Formula & Case & Theory & Ge-O separation at the saddle point (bond formed in the reaction) [Å] & O-H separation at the saddle point (bond formed in the reaction) [Å] & Ge-H separation at the saddle point (bond formed in the reaction) [Å] & O-H interatomic distance at the saddle point, shorter of two bonds the reaction breaks [Å] & O–H distance at the saddle point, longer of two bonds broken by the reaction [Å] & r‡(Ge-Ge), bond cleaved in the reaction [Å] \\
\hline
SH/H-terminated Ge(100)-(2×1), one SH and one H per dimer, with the SH groups all on one side of the row & etch step (*Ge)2(*GeH)Ge(SH) + H2O(g) + H2O(g) → (*Ge)(*GeH)Ge(OH)(SH) + *GeH + H2O(g) (H2O breaking the Ge-Ge back bond, with a second H2O as the proton's relay), starting bond lengths at the Ge site: S 2.26, Ge 2.45, Ge 2.46, Ge 2.50 Å, 1.28 nm² cell & r2SCAN+rVV10 & 1.85 & 1.03 & 1.76 & 1.29 & 1.49 & 3.49 \\